At the r²SCAN ΔSCF level, S on O's site in HfZrO4 in Pc (polar orthorhombic phase, Hf and Zr in alternate (001) planes, charge 0, on the O site with 2 Hf at 2.04 to 2.14 Å and 1 Zr at 2.17 Å, atom: Zr with 6 O at 2.03 to 2.34 Å and 1 S at 2.50 Å, 2.5 Å from the defect) (remark: such values missed their lab check, which had only other elements) shows a Zr 3d core-electron binding energy shift (ΔCEBE) relative to the pristine lattice of -0.38 eV, a Zr 3d initial-state CLS vs. defect-free bulk of -0.23 eV and a final-state term of the Zr 3d CLS (referenced to the defect-free bulk) of -0.15 eV. At the r²SCAN ΔSCF level, the C_O–C_O complex in monoclinic zirconia (charge +2, on the O site with 3 Zr at 2.05 to 2.16 Å, atom: Zr with 5 O at 2.04 to 2.14 Å and 2 C at 2.36 to 2.38 Å, 2.4 Å from the defect) (remark: such values missed their lab check, which had only other elements) shows a Zr 3d core-electron binding energy shift (ΔCEBE) relative to the pristine lattice of 0.37 eV, a Zr 3d initial-state CLS vs. defect-free bulk of 0.45 eV and a final-state term of the Zr 3d CLS (referenced to the defect-free bulk) of -0.08 eV.